Simulation summary

orthorhombic PBr5 (phosphorus pentabromide) [Pbcm, no. 57], (0 0 1) face, 8.4 Å thick layer | hybrid DFT (HSE06) | CBM depth below vacuum: 4.05 eV
ordered Zr0.25Ti0.75Te2, freestanding sheet | hybrid DFT (HSE06) (remark: doubtful) | CBM depth below vacuum: 4.73 eV
FrNa2SbS4 [I-42m], (100) surface, 7.3 Å film | DFT-PBEsol | CBM depth below vacuum: 3.65 eV
monoclinic F1 Lu1 O3 Se1 [P21/m, no. 11], (0 1 0) face, 6.9 Å thick layer | r²SCAN+D4 | CBM depth below vacuum: 2.14 eV
monoclinic Pb3 S5 Zn2 [C2/m, no. 12], (0 1 0) face, 4.1 Å thick layer | DFT (r2SCAN) | CBM depth below vacuum: 3.48 eV
Cl3 Li2 Tl1, (010)-oriented film, ca. 8 Å thick, in the ordered crystal's own setting | DFT (LDA) | CBM depth below vacuum: 3.29 eV
monoclinic Hg1 Se3 Zn2 [Cc, no. 9], (0 1 0) face, 18.5 Å thick layer | DFT (r2SCAN) | CBM depth below vacuum: 4.54 eV
trigonal Hg2 S3 Te1 Zn2 [P3m1, no. 156], (11-20) face, 8.1 Å thick layer | hybrid DFT (HSE06) | CBM depth below vacuum: 3.96 eV
monoclinic Ga2 In1 Se1 Te2 [Cm, no. 8], freestanding sheet, number of layers: 2 | TASK | CBM depth below vacuum: 3.13 eV
rhombohedral K1 Lu1 O2 [R-3m, no. 166], (11-20) face, 6.7 Å thick layer | hybrid DFT (HSE06) | CBM depth below vacuum: 1.13 eV
Mg2Zn3S5 [I-4m2], (100) surface, 5.8 Å film | r²SCAN+D3(BJ) | CBM depth below vacuum: 3.25 eV
orthorhombic HfGeO4 (hafnium germanate) [Cmmm, no. 65], (0 1 0) face, 13.3 Å thick layer | LAK | CBM depth below vacuum: 5.54 eV
Mo1 S2 Te2 W1, substitutional As impurity at the S site (AsS) (next to 1 Mo and 2 W) in a sheet, 1 out of 12 | HISS (remark: doubtful: the run may have ended in a false, metastable or unconverged electronic or spin state) | CBM depth below vacuum: 4.40 eV
orthorhombic Ag1 Rb2 S4 Ta1 [Fddd, no. 70], (0 1 0) face, 16.9 Å thick layer | DFT (LDA) | CBM depth below vacuum: 3.05 eV
monoclinic Ga3 N1 P1 Sb1 [Cm, no. 8], (0 1 0) face, 5.6 Å thick layer | HISS | CBM depth below vacuum: 4.29 eV
triclinic As2 Ba1 Se6 Te2 [P-1, no. 2], (1 1 0) face, 8.6 Å thick layer | DFT (r2SCAN) | CBM depth below vacuum: 3.79 eV